Q: What does DFT (r2SCAN) give for SrNi2Al5 in Immm?
A: The net magnetic moment μ is 0.00 μ_B/atom.

Task: estimate the strained cells' levels (r2SCAN, without spin-orbit coupling) result for α-Mg2V2O7 in P2_1/c, monoclinic.
Answer: electron DP constant 0.3 eV

Task: estimate the r2SCAN+rVV10 result for Ba2Bi3 in Immm, orthorhombic.
Answer: modulus of rigidity 18 GPa and modulus of elasticity 47 GPa

Q: What does Eliashberg theory (on r2SCAN's linear response, with PBEsol's spin-orbit correction) give for ScHf2N3 in P-3m1, trigonal?
A: The Sommerfeld coefficient γ (r2SCAN, SOC-corrected where applicable) is 5.63 mJ/(mol K²), the anisotropic Eliashberg Tc with the r2SCAN functional (incl. SOC correction, if any) is 4.9 K, the electron-phonon mass enhancement parameter λ is 0.59, the isotropic Eliashberg T_c is 4.4 K, the r2SCAN Fermi-surface spread of the superconducting gap Δ_k, including any spin-orbit correction is 55 % and the defect-free London length λ_L calculated with r2SCAN, including the spin-orbit correction if any is 35 nm.

Task: estimate the Meep, on r2SCAN result for Pd5AlSb in Pnma, orthorhombic.
Answer: WGP ER (λ = 365 nm) 21.8 dB and 365 nm transmittance as a wire-grid polarizer 65 %

Q: What does DFT (r2SCAN) give for RbCO2N5 in Cc, monoclinic?
A: The ε_inf is 2.51.

Q: What does r2SCAN+rVV10, Reuss's bound at 300 K give for AgAlTe2 in I-42d, tetragonal?
A: The Reuss bulk modulus K_R at room temperature (r2SCAN) is 48.5 GPa.

Task: estimate the r2SCAN+rVV10 result for NaMo3Se3 in P6_3/m, hexagonal.
Answer: modulus of rigidity 25 GPa and modulus of elasticity 63 GPa